Calculated properties

[r2SCAN on HSE06 geometries] bixbyite indium(III) oxide (No. 206), complex of F at an interstitial site and O-site N, q = -1, S = 1/2, approximately C1 symmetry (remark: a lower, rearranged state exists): total net spin on fluorine atoms = 0.00 electrons, total net spin on indium atoms = -0.01 electrons, total net spin on nitrogen atoms = 0.83 electrons, total net spin on oxygen atoms = 0.18 electrons
[r2SCAN on HSE06 geometries] alpha-quartz SiO2 (P3221), F on O's site next to F on O's site, charge +1, spin 1/2, about C1 symmetry (remark: this charge is never the stable one): total net spin on fluorine atoms = 0.11 electrons, total net spin on oxygen atoms = 0.27 electrons, total net spin on silicon atoms = 0.62 electrons